Calculated properties

The (100) surface of BaRh2GaAs (I4mm) (6.3 Å film) was studied in LDA, where its work function φ equals 3.5 eV.